DFT (PBE) run on tetragonal Ag2AlGaTe4 (space group I-4, No. 82), neutral Ag vacancy (V_Ag) (site 2 of 2), 32-atom supercell, referenced to the pure elements (remark: doubtful) finished: formation energy = 0.7 eV
DFT (r2SCAN) run on Si (space group C2/m), neutral Si vacancy (site 2 of 4), 48-atom cell, from the pure elements (remark: doubtful: it includes the strain energy of another functional's geometry) finished: formation energy = 4.0 eV
MACE-MPA-0 (machine-learned potential) run on trigonal ZrTaSnSe6 (space group P3m1, No. 156), neutral native Se interstitial (Se_i), 36-atom supercell, referenced to the pure elements (remark: doubtful: it includes the strain energy of another functional's geometry) finished: formation energy = 1.9 eV
DFT (r2SCAN) run on tetragonal YCuAs2 (space group P4/nmm, No. 129), neutral native As interstitial (As_i), 32-atom supercell, referenced to the pure elements finished: formation energy = 3.2 eV